[PBE] Mg2SnGeO6 [R3, No. 146] (remark: doubtful): hole mass (harmonic mean over directions) = 1.978 m_e
[LDA] bismuth selenoiodide (BiSeI) [Pnma, No. 62], uniaxial strain ε = +1.6% along [010] (remark: doubtful): hole mass (harmonic mean over directions) = 0.671 m_e
[GLLB-SC] aluminum arsenide (AlAs), +0.8% biaxial strain parallel to (110): hole mass (harmonic mean over directions) = 0.283 m_e
[PBEsol] Sr2CaHf3O9 [P4/mmm, No. 123], under an applied pressure of 4.5 GPa (remark: doubtful): hole mass (harmonic mean over directions) = 1.211 m_e
[PBEsol] 2H delafossite copper indium oxide (remark: doubtful): hole mass (harmonic mean over directions) = 2.610 m_e
[LDA] Sc2AlGaO6 [R3], +3.6% biaxial strain in the (0001) plane, other dimensions held: hole mass (harmonic mean over directions) = 0.917 m_e
[WC] SnBiSbTe4, sheet, +3% biaxial strain in its plane: hole mass (harmonic mean over directions) = 0.388 m_e, energy relative to the unstrained cell = 12.34 meV/atom, mean in-plane stress, positive in tension = 2.719 N/m
[PBEsol+D3(BJ)] magnesium oxide (MgO), uniaxial strain ε = -3% along [111]: hole mass (harmonic mean over directions) = 0.848 m_e, energy relative to the unstrained cell = 8.926 meV/atom, uniaxial stress, positive in tension = -10.15 GPa
[r²SCAN] ordered CdS0.75Se0.25 [P3m1, No. 156]: hole mass (harmonic mean over directions) = 0.381 m_e
[rev-vdW-DF2] Ge3N4 [I-43d] (remark: doubtful): hole mass (harmonic mean over directions) = 1.563 m_e
[PBE] RbBe2BO3F2 [R32, No. 155]: hole mass (harmonic mean over directions) = 2.654 m_e
[r²SCAN] La2YAl3O9 [P4/mmm, No. 123] (remark: doubtful): hole mass (harmonic mean over directions) = 0.959 m_e
[LDA] SnSi5C6 [C2], at 20 GPa: hole mass (harmonic mean over directions) = 0.574 m_e
[PBE] sinoite (disilicon dinitride oxide), -1.2% biaxial strain parallel to (010) (remark: doubtful): hole mass (harmonic mean over directions) = 2.780 m_e
[r2SCAN+rVV10] ordered W0.75Mo0.25Se2 [Imm2, No. 44]: hole mass (harmonic mean over directions) = 0.812 m_e
[PBEsol] zinc metasilicate (ZnSiO3) [Imm2, No. 44], -2.4% biaxial strain parallel to (100): hole mass (harmonic mean over directions) = 1.010 m_e, energy relative to the unstrained cell = 16.58 meV/atom, mean in-plane stress, positive in tension = -12.75 GPa
[r2SCAN+D3(BJ)] Na2CuF4 [P21/c] (remark: doubtful): hole mass (harmonic mean over directions) = 7.479 m_e
[PBE] HfTiSn2O8 [I-42m, No. 121]: hole mass (harmonic mean over directions) = 3.530 m_e
[LDA] B3 zinc oxide, shear strain of +1.8% between the [001] and [110] directions: hole mass (harmonic mean over directions) = 0.355 m_e, energy relative to the unstrained cell = 0.759 meV/atom, shear stress = 1.170 GPa; vs experimental value: unstrained ZnO (P63mc): hole mass = 0.59 m_e (overall value)
[PBEsol] ordered Cd0.75Zn0.25S [Pm, No. 6], at the lattice parameters of Cd3ZnSe4: hole mass (harmonic mean over directions) = 0.331 m_e
[PBE] ZrWO5 [Pmm2, No. 25], under an applied pressure of 5 GPa: hole mass (harmonic mean over directions) = 2.367 m_e
[PBEsol] Ga5AlP6 [Cm, No. 8]: hole mass (harmonic mean over directions) = 0.229 m_e
[PBEsol] Ag2GaAlO4 [Pc]: hole mass (harmonic mean over directions) = 3.323 m_e
[LDA] anti-Ruddlesden-Popper Ca4P2O, +2.25% equibiaxial strain in (110), other strain components zero: hole mass (harmonic mean over directions) = 0.506 m_e, energy relative to the unstrained cell = 10.16 meV/atom, mean in-plane stress, positive in tension = 3.490 GPa
[rev-vdW-DF2] BN [P-6m2] (remark: doubtful): hole mass (harmonic mean over directions) = 0.932 m_e
[SCAN] TiPt2S2Se4, 2D sheet: hole mass (harmonic mean over directions) = 0.351 m_e
[r²SCAN] SrAgSH [P4/nmm], on the lattice of SrAgSF (remark: doubtful): hole mass (harmonic mean over directions) = 1.051 m_e
[PBE] ZnHfSb2 [R3m, No. 160] (remark: doubtful: the gap is so narrow that the bands may be inverted): hole mass (harmonic mean over directions) = 0.402 m_e
[AM05] thallium carbonate (Tl2CO3) [C2/m, No. 12], +4.5% equibiaxial strain in (010), other strain components zero (remark: doubtful): hole mass (harmonic mean over directions) = 3.485 m_e
[rVV10] SrAl2HfO6 [R32, No. 155], under an applied pressure of 8 GPa (remark: doubtful): hole mass (harmonic mean over directions) = 1.133 m_e
[PBE] CdHgPCl [Pmm2] (remark: doubtful): hole mass (harmonic mean over directions) = 0.490 m_e
[r2SCAN+D4] AlB3N4 [P3m1, No. 156]: hole mass (harmonic mean over directions) = 0.948 m_e